Calculated properties

[TASK] near-interface In_Hf in an a-HfO2/a-InGa3Zn2O8 stack, a-HfO2 side, 5.7 Å from interface 1, site with 7 O nearest neighbors (remark: one site in one model; shallow levels aren't counted): stable charge state at the a-InGa3Zn2O8 VBM = 1 e, defect charge state with the Fermi level at the conduction band edge of amorphous InGa3Zn2O8 = -1 e